Simulation summary

Formula & Case & Theory & Remark & Segregation energy from the fifth atomic layer to the top atomic layer (a threefold site) (negative if favourable) [eV] & Segregation energy from the fifth atomic layer to the third atomic layer (negative if favourable) [eV] \\
\hline
GaN(0001) with adsorbed H & neutral Ca atom on Ga's site, H coverage of 3/4 monolayer, surface supercell of 1.05 nm² & RPBE//r2SCAN+rVV10 & r2SCAN+rVV10 missed its lab check; includes a rearrangement of the surface; may include the trapping of the dopant's carrier; the polar slab has an unscreened field & -1.69 & 0.01 \\